Computed values

1. orthorhombic TiNiSi, Ge substituting for Si, substitution level 1/8: r2SCAN DOS near EF (about ±0.4 eV) 0.466 states/eV per atom
2. Ta3Al5 (space group Pmmm, No. 47), neutral Ta monovacancy (next to 10 Al and 2 Ta), supercell size: 32 atoms: r2SCAN DOS near EF (about ±0.4 eV) 0.416 states/eV per atom